{"compound": "α-hafnium oxide phosphate", "space_group": "C2/m", "method": "r2SCAN+rVV10", "crystal density [g/cc]": 5.61, "energy relative to competing phases [meV/atom]": -27, "energy of cohesion [eV/atom]": 6.70}
{"compound": "In15ReSe16S8", "space_group": "P1", "method": "r2SCANh", "crystal density [g/cc]": 4.21, "energy relative to competing phases [meV/atom]": 130}